{"compound": "Ag2Cd", "space_group": "Immm", "system": "(110) surface, 9.8 Å film", "method": "DFT (PBE)", "γ_surf [J/m²]": 0.6}
{"compound": "(100)-oriented monoclinic cobalt monogermanide surface", "space_group": "C2/m", "system": "film thickness 16.9 Å", "method": "MACE-MPA-0 (machine-learned potential)", "γ_surf [J/m²]": 1.7}